Formula & Space group & Functional & Modulus of rigidity [GPa] & Modulus of elasticity [GPa] \\
\hline
trigonal Hf9Al8B12 & No. 164 & r2SCAN meta-GGA & 114 & 275 \\
orthorhombic CuPS & No. 62 & r2SCAN meta-GGA & 44 & 112 \\
tetragonal W8ReAl2Si6 & No. 107 & r2SCAN meta-GGA & 176 & 428 \\
Nb2AsSe2 & P63/mmc & r2SCAN meta-GGA & 29 & 73 \\